Computed values

| Crystal | Space group | Method | Result |
|---|---|---|---|
| Li8CoN3 | C2/m | r²SCAN | electron effective mass me* along the b direction 0.17 m_e; electron effective mass along a direction 9° from [100] 0.37 m_e; conduction-band effective mass at 9° from the normal to the (001) plane 0.40 m_e |
| monoclinic Pb3(AsO4)2 | P2_1/c, no. 14 | r²SCAN | electron effective mass me* along the b direction 0.95 m_e; effective electron mass at 11° to the c direction 3.0 m_e; effective mass of conduction electrons along a direction inclined 11° to the reciprocal lattice vector a* 5.9 m_e |
| Sr2O(OH)2 | P-3m1 | r²SCAN+rVV10 | me* in the ab plane 0.48 m_e; c-axis electron effective mass 0.51 m_e |
| monoclinic C13H13NOS | Pc, no. 7 | r²SCAN+rVV10 | electron effective mass me* along the b direction 0.81 m_e; c-axis electron effective mass 2.8 m_e |
| NaTa3O8 | Ibam | r²SCAN | electron effective mass along a 0.59 m_e; c-axis electron effective mass 1.8 m_e; electron effective mass me* along the b direction 2.9 m_e |
| alpha-MnTe | P63/mmc | r²SCAN+rVV10 | me* in the ab plane 0.59 m_e; c-axis electron effective mass 2.6 m_e |
| C16H17NSi | P21/m | r²SCAN+rVV10 | conduction-band effective mass at 12° from the normal to the (001) plane 1.2 m_e; electron effective mass along a direction 12° from [100] 2.1 m_e; electron effective mass me* along the b direction 2.7 m_e |
| monoclinic NaY(PO4)F | C2/m, no. 12 | r²SCAN | effective mass of conduction electrons along a direction inclined 6° to the reciprocal lattice vector a* 0.49 m_e; electron effective mass me* along the b direction 0.52 m_e; effective electron mass at 6° to the c direction 0.59 m_e |
| monoclinic C12H15BrN2O2 | P2_1/m, no. 11 | r²SCAN+rVV10 | electron effective mass me* along the b direction 6.3 m_e; electron effective mass along a 9.1 m_e |
| monoclinic Na2BePH | P2_1/m, no. 11 | r²SCAN | electron effective mass me* along the b direction 0.33 m_e; c-axis electron effective mass 0.33 m_e; electron effective mass m* parallel to the reciprocal axis a* 17 m_e |
| triclinic lithium palladium oxide LiPdO2 | P-1, no. 2 | r²SCAN | effective mass of conduction electrons along a direction inclined 10° to the reciprocal lattice vector a* 1.4 m_e; electron effective mass at 9° from the b axis 3.2 m_e; effective electron mass at 13° to the c direction 5.2 m_e |
| triclinic copper mercury nickel fluoride CuHg2NiF8 | P-1, no. 2 | r²SCAN+U | electron effective mass along an axis tilted 17 degrees from [1−10] 0.51 m_e; electron effective mass along an axis tilted 13 degrees from [011] 0.61 m_e; electron effective mass along an axis tilted 11 degrees from [11−1] 0.71 m_e |
| monoclinic C14H14Br2NbO4 | C2/c, no. 15 | r²SCAN+rVV10 | electron effective mass me* along the b direction 13 m_e; electron effective mass perpendicular to the ab plane 22 m_e |
| alpha-quartz BeF2 | - | r²SCAN | me* in the ab plane 0.66 m_e; c-axis electron effective mass 0.65 m_e |
| orthorhombic cesium manganese titanium sulfide Cs2MnTiS4 | Fddd, no. 70 | r²SCAN+rVV10 | electron effective mass along a 1.2 m_e; electron effective mass me* along the b direction 3.7 m_e |
| K-struvite (KMgPO4·6H2O) | - | r²SCAN+rVV10 | electron effective mass along a 0.52 m_e; c-axis electron effective mass 0.52 m_e; electron effective mass me* along the b direction 0.53 m_e |
| monoclinic thallium cerium uranium selenide Tl3CeU2Se6 | C2/m, no. 12 | r²SCAN+rVV10 | electron effective mass me* along the b direction 17 m_e; electron effective mass along a direction 15° from [100] 21 m_e; conduction-band effective mass at 15° from the normal to the (001) plane 32 m_e |
| tetragonal KGe2Cl5 | I4/mcm, no. 140 | r²SCAN+rVV10 | me* in the ab plane 0.31 m_e |
| monoclinic La2SbO5F | P2_1/c, no. 14 | r²SCAN | effective mass of conduction electrons along a direction inclined 16° to the reciprocal lattice vector a* 0.93 m_e; electron effective mass me* along the b direction 1.2 m_e; effective electron mass at 16° to the c direction 1.5 m_e |
| monoclinic MnSc2Se2S2 | Cm, no. 8 | r²SCAN | electron effective mass me* along the b direction 0.36 m_e; conduction-band effective mass at 8° from the normal to the (001) plane 1.5 m_e; electron effective mass along a direction 8° from [100] 3.6 m_e |
| orthorhombic rubidium potassium platinum selenide RbKPtSe2 | Imm2, no. 44 | r²SCAN+rVV10 | electron effective mass along a 0.34 m_e; electron effective mass me* along the b direction 0.52 m_e; c-axis electron effective mass 12 m_e |
| YInGa2Cl6 | R3 | r²SCAN+rVV10 | me* in the ab plane 2.2 m_e; c-axis electron effective mass 1.5 m_e |
| Zr3SnO8 | I-42m | r²SCAN | me* in the ab plane 1.4 m_e; c-axis electron effective mass 1.1 m_e |
| monoclinic CaHAsO4 | P2/c, no. 13 | r²SCAN | electron effective mass along a direction 24° from [100] 0.46 m_e; electron effective mass me* along the b direction 0.48 m_e; electron effective mass along an axis tilted 17 degrees from [101] 0.53 m_e |